Computed values

[GGA-PBEsol] L12 ZrRh3: density of electronic states g(E) within roughly 0.2 eV on either side of the Fermi level = 0.865 states/eV per atom, ⟨vF⟩ = 4.450 10⁵ m/s
[r2SCAN meta-GGA] NiCdSb3 in I4mm, using the PtCdSb3 cell parameters (remark: doubtful): density of electronic states g(E) within roughly 0.2 eV on either side of the Fermi level = 0.562 states/eV per atom
[GGA-PBE] B2 PdAl in Pm-3m: density of electronic states g(E) within roughly 0.2 eV on either side of the Fermi level = 0.316 states/eV per atom, ⟨vF⟩ = 10.61 10⁵ m/s
[LDA (VWN)] Ni3Cu3Si2 in R-3m: density of electronic states g(E) within roughly 0.2 eV on either side of the Fermi level = 0.411 states/eV per atom